Computed values

Task: estimate the r2SCAN+SOC result for CaC2O4N4H6 (P21/c).
Answer: valence-band spin splitting Δv 0.00 meV, linear spin-splitting coefficient for holes 0.00 eV Å, spin splitting of the conduction band 0.00 meV and spin-splitting coefficient αCB 0.00 eV Å

Q: What does r²SCAN give for ScGa intermetallic (P4/mmm)?
A: The interband contribution to ε2 at 0.5 eV is 39, the interband contribution to ε2 at 0.75 eV is 40, the interband contribution to ε2 at 1 eV is 29, the interband contribution to ε2 at 1.25 eV is 26, the interband contribution to ε2 at 1.5 eV is 19 and the interband contribution to ε2 at 2 eV is 16.

Task: estimate the r²SCAN result for Hf2NbVGe2 (Immm).
Answer: interband contribution to ε2 at 3 eV 15 and interband contribution to ε2 at 5 eV 9.4

Q: What does r²SCAN give for Cs2NaC6N9 (P63/m)?
A: The mean Bader basin volume V_Bader of Cs is 37.2 Å3, the mean Bader basin volume V_Bader of Na is 8.5 Å3, the mean Bader basin volume V_Bader of C is 7.4 Å3 and the mean Bader basin volume V_Bader of N is 20.3 Å3.

Q: What does r²SCAN give for MnNa2SSe2 (C2/m)?
A: The EFG Vzz (Mn) is 0.78 ×10²¹ V/m², the manganese electric field gradient (EFG) asymmetry parameter is 0.35, the Mn quadrupolar coupling magnitude is 6.21 MHz, the highest nuclear quadrupole resonance frequency of manganese is 1.82 MHz, the EFG Vzz (Se) is -23.4 ×10²¹ V/m² and the selenium electric field gradient (EFG) asymmetry parameter is 0.18.

Q: What does r²SCAN give for strontium zinc fluoride (SrZnF6) (P-1)?
A: The computed band-gap energy is 0.47 eV.

Task: estimate the r²SCAN result for Ag2HNa3O14P4 (P-1).
Answer: 2p-projected electron count per O site in the occupied bands 5.0 and normalized first moment of the occupied O 2p projected density of states about the VBM -3.32 eV

Q: What does r2SCAN+rVV10 give for C16H21BrO (P21)?
A: The me* is 17.00 mₑ.

Q: What does r2SCAN+rVV10 shifted to the HSE06 gap give for C3H3Br2Cu2N3 (P63mc)?
A: The n⊥c (λ = 589 nm) is 2.49 and the refractive index n in the crystallographic c direction at λ = 589 nm is 2.36.

Q: What does r²SCAN give for ordered Hf1.5Zr0.5Ru (P4/mmm)?
A: The real part ε1 of the complex permittivity for 633 nm light is 0.67 and the imaginary part of the dielectric function at 633 nm is 25.

Task: estimate the r2SCAN+rVV10 result for vanadium telluride (V5Te8) (P-3m1).
Answer: magnitude of the spin contribution to the tellurium magnetic moment in the presence of SOC 0.17 μ_B and net spin magnetisation including spin-orbit coupling 9.38 μB per formula unit

Task: estimate the GW (G₀W₀@r2SCAN) result for strontium zirconium oxide (Sr6ZrO8) (Fm-3m).
Answer: computed smallest direct band-gap energy Eg,dir 5.94 eV, quasiparticle renormalization factor Z at the VBM 0.76, spectral weight of the quasiparticle peak at the CBM 0.85, computed band-gap energy (incl. SOC) 5.93 eV and computed direct band gap with SOC 5.93 eV

Q: What does r2SCAN+rVV10 shifted to the HSE06 gap give for mercury tin sulfide (Hg2Sn3S8) (C2/m)?
A: The zero-frequency electronic refractive index is 2.76, the ε_inf is 7.64, the n(589 nm) is 3.09, the optical birefringence (λ → ∞) is 0.231, the birefringence at 589 nm is 0.296 and the direct absorption onset at α = 1 μm⁻¹ is 1.85 eV.

Task: estimate the r2SCAN+rVV10 result for cesium platinum selenide (Cs2Pt3Se4) (Fmmm).
Answer: me* along a 0.60 mₑ, electron effective mass along [001] 1.3 mₑ and electron effective mass along b 2.1 mₑ

Q: What does r²SCAN give for FePt3 intermetallic (Pmmn)?
A: The mean Bader basin volume V_Bader of Fe is 9.6 Å3 and the mean Bader basin volume V_Bader of Pt is 16.4 Å3.

Task: estimate the r²SCAN result for the 99Ru nuclear gamma resonance (NGR) spectrum of Nb6Ru5Pt intermetallic (C2/m).
Answer: average Mössbauer isomer shift (IS) referenced to ruthenium metal 0.02 mm/s